Simulation summary

PET-OMat-S (machine-learned potential) run on Ag2InBS4 in I-4 finished: wavenumber of the lowest-lying optical phonon at the Brillouin zone centre (negative if imaginary) = 35.45 cm-1
DFT-PBEsol run on BaRhAg2 in R3m finished: average volume per atom = 24.8 A^3/atom
DFT-HSE06 run on ordered AlAs0.2Sb0.8 in R3m, at 6 GPa finished: wavenumber of the lowest-lying optical phonon at the Brillouin zone centre (negative if imaginary) = 37.68 cm-1
DFT-r2SCAN run on TaNbSi in Fmmm (remark: without LO-TO splitting) finished: highest optical phonon frequency at Γ = 427 cm-1